PBEsol predicts that intermetallic MnFeZnAl3 [I4/mmm, no. 139] has an E_f of -0.18 eV/atom.

PBEsol predicts that GaBF4 [I-42m] has an E_f of -2.47 eV/atom.

LDA gives L21 MnRh2Al a density of states within about 0.2 eV of the Fermi energy of 0.553 states/eV per atom, an avg. Fermi velocity vF of 1.947 10⁵ m/s, a spin polarisation in the vicinity of the Fermi level of 90.89 % and a maximum atom-resolved spin moment of 3.275 μ_B.

PET-MAD-S 1.6+D3(BJ) (machine-learned potential) gives the gallium aluminum nitride GaAl2N3 [Imm2, no. 44] ((001) plane strained biaxially by +2%) a V/N of 10.8 A^3/atom.